DFT results

HISS gives W incorporated on the Hf sublattice adjacent to a vacancy on the Hf sublattice (W_Hf–V_Hf) in m-HfO₂ (spin magnetic moments of 1 and 0 μB in charge states +1 and 0, respectively, metastable in charge state 0) (remark: one charge is never the lowest (negative U); such values missed their lab check) a photoluminescence linewidth at 0 K for recombination of a conduction-band electron with the defect in charge state +1 of 0.60 eV.